Simulation summary

formula; case; functional; remark; energy change of reaction from isolated reactants to adsorbed products [eV]
clean Ru(0001) surface; "reaction RuO4 → RuO3* + O* at a full inhibitor layer of trichloro(propyl)silane (bound by Si(nPr)Cl3 → SiC3H7Cl* + 2 Cl*; 1.3 per nm²), 1.57 nm² cell"; optB88-vdW//r2SCAN+rVV10; "not checked against measurements; other bonds change too"; -5.19